{"compound": "orthorhombic WCu₅", "space_group": "#38", "method": "DFT-r2SCAN", "volume per atom [Å3/atom]": 12.4}
{"compound": "tetragonal VNi₂Al", "space_group": "#123", "system": "-2% biaxial strain in the (001) plane", "method": "DFT-PBEsol", "lowest Γ-point phonon frequency excluding acoustic modes (imaginary reported as negative) [1/cm]": 164.4}
{"compound": "rhombohedral Al₅P₄Sb", "space_group": "#160", "method": "DFT-HSE06", "ΔE_f [eV/atom]": -0.58}
{"compound": "SrLaSn4", "space_group": "P2/m", "method": "DFT (LDA)", "remark": "doubtful: it includes the strain energy of another functional's geometry", "ΔE_f [eV/atom]": -0.54}
{"compound": "trigonal MoW₂Se₃Te₃", "space_group": "#156", "method": "SG4", "remark": "doubtful: it includes the strain energy of another functional's geometry", "ΔE_f [eV/atom]": -0.18}
{"compound": "tetragonal Ta₃NbMo₂", "space_group": "#139", "system": "+0.5% biaxial strain in the (001) plane", "method": "DFT-PBEsol", "density of electronic states g(E) within roughly 0.4 eV on either side of the Fermi level [states/eV per atom]": 0.980, "strain energy [meV/atom]": 0.765, "average in-plane stress (σ_xx + σ_yy)/2 (tensile > 0) [GPa]": 1.542}
{"compound": "cubic Cu₆SnWSe₈", "space_group": "#216", "method": "PET-OMAD-S (machine-learned potential)", "remark": "without LO-TO splitting", "highest phonon wavenumber at q = 0 (without LO–TO splitting) [1/cm]": 286}
{"compound": "GeSeS", "space_group": "P-4m2", "method": "vdW-DF-cx", "remark": "doubtful: the cell is unstable against strain in DFT", "G_VRH [GPa]": 13.56, "Hill-averaged Young's modulus [GPa]": 35.51, "elastic constant C11 [GPa]": 103.7, "elastic constant C12 [GPa]": 9.27, "elastic constant C13 [GPa]": 16.17, "elastic constant C33 [GPa]": 30.24}